| crystal | space group | theory | mean distance between the Ca site and its first-shell neighbors [Å] |
|---|---|---|---|
| Ca2TeSeO6 | Pm, no. 6 | DFT (PBEsol) | 2.588 |